hybrid DFT (HSE06) gives pyrochlore Zr2Nd2O7 (remark: 4f levels left out) a theoretical minimum direct band gap of 5.17 eV and a bandgap calculated with spin–orbit coupling (SOC) of 5.12 eV.